First-principles data

With DFT (r2SCAN), we obtain for the (132) facet of orthorhombic Ga5As3Te3 (Pmm2) a γ_surf of 0.5 J/m².
With DFT (r2SCAN), we obtain for the (310) facet of tetragonal Mn2Ga5 (P4/mbm) a work function Φ of 4.4 eV.
Calculations on orthorhombic Y3Si5 (Fdd2) with DFT (r2SCAN) yield a bulk modulus B0 of 87 GPa.
Calculations on the (001) facet of tetragonal LiScO2 (I41/amd) with r2SCAN+rVV10 yield a VBM depth below vacuum of 5.0 eV.
With a search for surface states (r2SCAN), we obtain for monoclinic BaAuO2 (C2/m) a theoretical extent of unoccupied surface states into the band gap of 0.12 eV, a theoretical extent of occupied surface states into the band gap of 0.00 eV and a theoretical total extent of surface states into the band gap of 0.12 eV.
With r2SCAN+rVV10, we obtain for tetragonal TaRu4Ga3 (I4/mmm) a bulk modulus B0 of 251 GPa.
With DFT (r2SCAN), we obtain for orthorhombic Hf3CN2 (Immm) an enthalpy of formation of -1.7 eV per atom.
Calculations on SrNdCoO4 (I4mm) with DFT (r2SCAN) yield an ε(0) of 18.